Calculated properties

MACE-MPA-0 (machine-learned potential) predicts that CdSnO3 (space group #11) (-0.75% uniaxial strain along [010]) has an energy relative to the unstrained cell of 0.391 meV/atom and a uniaxial stress, positive in tension of -1.081 GPa.
PET-MAD-S 1.6 (machine-learned potential) predicts that Ag2GeSeTe2 (space group #36) has a lowest optical phonon at the zone centre (negative if imaginary) of 18.17 cm⁻¹, a mean lattice thermal conductivity at 300 K of 0.388 W/(m K) and a mean lattice thermal conductivity at 300 K with a single isotope of each element of 0.390 W/(m K).